Formula & Space group & Case & Functional & Remark & Result \\
\hline
NaS$_4$Sc$_3$ & P6$_3$mc & - & r2SCAN+rVV10 & - & ratio of the second-largest to the largest principal plasma energy 1; integrated solar absorptance A$_{sol}$ of an optically flat surface 61 %; visible light transmittance of a film 10 nm thick 80 %; −ε′/ε″ (633 nm) 0.06; reflectance at 633 nm 27 %; polarised reflectance contrast ΔR at 633 nm 15 points \\
CdI2-type RhTe$_2$ & - & - & DFT-r2SCAN & - & ratio of the second-largest to the largest principal plasma energy 1; integrated solar absorptance A$_{sol}$ of an optically flat surface 40 %; −ε′/ε″ (1064 nm) 0.39; reflectance at 1064 nm 61 %; polarised reflectance contrast ΔR at 1064 nm 19 points \\
hexagonal Ge$_2$NbN$_4$ & P6$_3$/mmc & - & DFT-r2SCAN & only rough, in a semimetal & ratio of the second-largest to the largest principal plasma energy 1 \\
trigonal BiSb$_2$Te$_3$ & P$\bar{3}$m1 & - & r2SCAN+rVV10 & only rough, in a semimetal & ratio of the second-largest to the largest principal plasma energy 1 \\
tetragonal LaNiO$_2$ & P4/mmm & - & DFT-r2SCAN & only rough, in a semimetal & ratio of the second-largest to the largest principal plasma energy 0.30 \\
orthorhombic LiLa$_2$Ge$_6$ & Amm2 & - & DFT-r2SCAN & - & ratio of the second-largest to the largest principal plasma energy 0.90; integrated solar absorptance A$_{sol}$ of an optically flat surface 38 %; visible light transmittance of a film 10 nm thick 34 %; −ε′/ε″ (633 nm) 0.32; reflectance at 633 nm 59 %; polarised reflectance contrast ΔR at 633 nm 31 points \\
hexagonal MgIrB & P6$_2$22 & - & DFT-r2SCAN & - & ratio of the second-largest to the largest principal plasma energy 1; integrated solar absorptance A$_{sol}$ of an optically flat surface 53 %; visible light transmittance of a film 10 nm thick 25 %; −ε′/ε″ (633 nm) 0.00; reflectance at 633 nm 46 %; polarised reflectance contrast ΔR at 633 nm 14 points \\
hexagonal ScTaN$_2$ & P6$_3$/mmc & - & DFT-r2SCAN & only rough, in a semimetal & ratio of the second-largest to the largest principal plasma energy 1 \\
trigonal La$_2$AlI$_2$ & P$\bar{3}$m1 & - & DFT-r2SCAN & - & ratio of the second-largest to the largest principal plasma energy 1; integrated solar absorptance A$_{sol}$ of an optically flat surface 68 %; visible light transmittance of a film 200 nm thick 1 %; −ε′/ε″ (555 nm) 0.00; reflectance at 555 nm 24 %; polarised reflectance contrast ΔR at 555 nm 17 points \\
cubic ordered Mg$_{0.5}$Cd$_{0.5}$ & Pm$\bar{3}$m & - & DFT-r2SCAN & - & ratio of the second-largest to the largest principal plasma energy 1; integrated solar absorptance A$_{sol}$ of an optically flat surface 13 %; visible light transmittance of a film 10 nm thick 17 %; −ε′/ε″ (633 nm) 1.29; reflectance at 633 nm 80 %; polarised reflectance contrast ΔR at 633 nm 0 points \\
rhombohedral Ba$_2$Ni$_2$Ir & R$\bar{3}$m & - & r2SCAN+rVV10 & - & ratio of the second-largest to the largest principal plasma energy 1; integrated solar absorptance A$_{sol}$ of an optically flat surface 50 %; visible light transmittance of a film 10 nm thick 37 %; −ε′/ε″ (633 nm) 0.00; reflectance at 633 nm 46 %; polarised reflectance contrast ΔR at 633 nm 25 points \\
trigonal V$_4$C$_7$S$_8$ & P$\bar{3}$ & wavelength: 555, thickness: 200 & DFT-r2SCAN & only rough, in a semimetal & ratio of the second-largest to the largest principal plasma energy 1 \\
trigonal Bi$_2$Te & P$\bar{3}$m1 & - & DFT-r2SCAN & only rough, in a semimetal & ratio of the second-largest to the largest principal plasma energy 1 \\
orthorhombic IrTe$_2$ & Pnma & - & DFT-r2SCAN & - & ratio of the second-largest to the largest principal plasma energy 0.65; integrated solar absorptance A$_{sol}$ of an optically flat surface 51 %; −ε′/ε″ (1550 nm) 0.00; reflectance at 1550 nm 45 %; polarised reflectance contrast ΔR at 1550 nm 22 points \\
rhombohedral CuW$_2$O$_6$ & R32 & - & DFT-r2SCAN & - & ratio of the second-largest to the largest principal plasma energy 0.93; integrated solar absorptance A$_{sol}$ of an optically flat surface 62 %; visible light transmittance of a film 10 nm thick 64 %; −ε′/ε″ (633 nm) 0.00; reflectance at 633 nm 31 %; polarised reflectance contrast ΔR at 633 nm 3 points \\
triclinic Mo$_8$O$_{15}$N & P1 & - & DFT-r2SCAN & - & ratio of the second-largest to the largest principal plasma energy 0.87; integrated solar absorptance A$_{sol}$ of an optically flat surface 60 %; visible light transmittance of a film 200 nm thick 2 %; −ε′/ε″ (555 nm) 0.00; reflectance at 555 nm 18 %; polarised reflectance contrast ΔR at 555 nm 10 points \\
rhombohedral ordered HgSe$_{0.8}$S$_{0.2}$ & R3m & - & r2SCAN+rVV10 & only rough, in a semimetal & ratio of the second-largest to the largest principal plasma energy 1 \\
rhombohedral LiBi$_3$Te$_2$ & R$\bar{3}$m & - & r2SCAN+rVV10 & only rough, in a semimetal & ratio of the second-largest to the largest principal plasma energy 1 \\
trigonal Sb$_5$Te$_4$ & P$\bar{3}$m1 & - & r2SCAN+D4 & - & ratio of the second-largest to the largest principal plasma energy 1; integrated solar absorptance A$_{sol}$ of an optically flat surface 24 %; avg. imaginary dielectric constant from band-to-band transitions (800–2500 nm) 60.3 \\
trigonal In$_2$AlO$_2$ & P$\bar{3}$m1 & - & DFT-r2SCAN & - & ratio of the second-largest to the largest principal plasma energy 1; integrated solar absorptance A$_{sol}$ of an optically flat surface 28 %; visible light transmittance of a film 10 nm thick 66 %; −ε′/ε″ (633 nm) 6.76; reflectance at 633 nm 66 %; polarised reflectance contrast ΔR at 633 nm 87 points \\
cubic Ca$_2$Y$_6$SbSe$_7$ & Fm$\bar{3}$m & - & DFT-r2SCAN & - & ratio of the second-largest to the largest principal plasma energy 1; integrated solar absorptance A$_{sol}$ of an optically flat surface 51 %; visible light transmittance of a film 200 nm thick 5 %; −ε′/ε″ (555 nm) 0.00; reflectance at 555 nm 9 %; polarised reflectance contrast ΔR at 555 nm 0 points \\
B2 HfCo & Pm$\bar{3}$m & - & r2SCAN+rVV10 & - & ratio of the second-largest to the largest principal plasma energy 1; integrated solar absorptance A$_{sol}$ of an optically flat surface 51 %; visible light transmittance of a film 10 nm thick 29 % \\
tetragonal Ti$_4$TaN$_4$ & I4/m & - & DFT-r2SCAN & - & ratio of the second-largest to the largest principal plasma energy 1; integrated solar absorptance A$_{sol}$ of an optically flat surface 37 %; visible light transmittance of a film 200 nm thick 0.00 %; −ε′/ε″ (555 nm) 0.52; reflectance at 555 nm 66 %; polarised reflectance contrast ΔR at 555 nm 0 points \\
trigonal Nb$_3$W$_2$S$_{10}$ & P$\bar{3}$m1 & - & DFT-r2SCAN & - & ratio of the second-largest to the largest principal plasma energy 1; integrated solar absorptance A$_{sol}$ of an optically flat surface 66 %; visible light transmittance of a film 10 nm thick 62 %; −ε′/ε″ (633 nm) 0.00; reflectance at 633 nm 25 %; polarised reflectance contrast ΔR at 633 nm 3 points \\